Computed values

orthorhombic Sr2BN2F [Pnma], temperature: 300 K by DFT-r2SCAN → median speed of the phonons responsible for heat conduction along the hardest heat-flow direction 1.6 km/s, median lifetime of phonons carrying heat along the worst-conducting direction 10 ps
orthorhombic KSnAsS5 [Pbam], temperature: 300 K by r²SCAN+rVV10 → median speed of heat-carrying phonons along the highest-κ direction 1.6 km/s, median relaxation time of heat-carrying phonons along the highest-κ direction 3.2 ps